With GGA-PBEsol, we obtain for the (010) surface of Fe2Co2Al7 (space group C2/m) (11.1 Å film) a calculated E$_{gap}$ of 0.00 eV.
With HSEsol, we obtain for a thin (010)-oriented layer of Mn$_2$Rh$_3$Ge (manganese rhodium germanide) (≈13-Å-thick layer with the outermost Mn substituted by Cr, indices in the ordered crystal's lattice basis) a calculated E$_{gap}$ of 0.00 eV.
With rVV10, we obtain for a sheet of FePb2C6N6 (space group P-3) (2 layers) a calculated E$_{gap}$ of 3.08 eV.
With HSE, we obtain for the (100) surface plane of KScRu$_2$O$_6$ (potassium scandium ruthenium oxide) (space group Imm2) (d$_{slab}$ = 11.3 Å) (remark: doubtful) a calculated E$_{gap}$ of 0.73 eV.
Calculations on Zn$_3$Cd$_2$HgTe$_6$ (zinc cadmium mercury telluride) (space group Cm) with HSE yield a calculated E$_{gap}$ of 1.43 eV.
Calculations on the (100) surface plane of RbLiCl$_2$ (rubidium lithium chloride) (space group P4/nmm) (d$_{slab}$ = 11.8 Å) with HSE yield a calculated E$_{gap}$ of 6.08 eV.
With HSE, we obtain for As$_2$BGa$_2$Sb(100) (space group Imm2) (d$_{slab}$ = 7.8 Å) a calculated E$_{gap}$ of 1.20 eV.
Calculations on Co$_2$NiAl intermetallic (space group I$\bar{4}$m2) with HSE yield a calculated E$_{gap}$ of 0.00 eV.
Calculations on the (11$\bar{2}$0) surface plane of BaAuO$_2$ (barium gold oxide) (space group R$\bar{3}$m) (d$_{slab}$ = 10.4 Å) with GGA-PBEsol yield a calculated E$_{gap}$ of 0.00 eV.
Calculations on the (11$\bar{2}$0) surface plane of TiVN (titanium vanadium nitride) (space group P3m1) (d$_{slab}$ = 5.8 Å) with optB88-vdW yield a calculated E$_{gap}$ of 0.00 eV.
Calculations on a thin (001)-oriented layer of Sr$_2$Pd intermetallic (roughly 10 Å in thickness, outermost Sr sites occupied by La) with HSE yield a calculated E$_{gap}$ of 0.00 eV.
With r2SCAN+D4+SOC, we obtain for YbAuSb (space group P63mc) a calculated E$_{gap}$ of 0.00 eV.